Formula  Case  Theory  Remark  Result
the aqueous oxidation of the Ge-Si bond of GeH(SiH3)2-SiH3 (a cluster model of SiGe) by peracetic acid  3 further explicit waters, etchant at 1 mol/L, one-step oxidation  PBE0-D3(BJ)/SMD//B3LYP-D4  this method missed its lab check  Gibbs energy of the transition state relative to the separated reactants (Ge-O forms, Si-O forms, Ge-Si breaks, O-O breaks and 4 H transfers, 25 °C) 92.9 kJ mol⁻¹
aqueous-phase oxidation of the Ge-Ge bond of Ge(GeH₃)(SiH₃)(OH)-GeH₃ (SiGe cluster model) by PAA  extra explicit H2O: 3, etchant: 1 mol/L, mechanism: one-step oxidation  ωB97M-V/C-PCM//B3LYP-D4  this method missed its lab check  free-energy barrier relative to infinitely separated reactants, 2 Ge-O bonds form, Ge-Ge breaks, O-O breaks, H transfer, 25 °C 126.6 kJ mol⁻¹